adsorbed RuF on Ru(0001) with preadsorbed SiF at 7.9 per nm², periodic surface cell of 1.02 square nanometres by RPBE//rev-vdW-DF2 (remark: the same calculation in rev-vdW-DF2 missed its lab check on clean surfaces; the layer rearranges into a lower form than its reference; the search may have missed a lower arrangement of the layer) -> formation energy (against Ru(s), HF(g) and H2(g)) 0.89 eV, change in adsorption energy from the clean surface (positive if weaker) 0.63 eV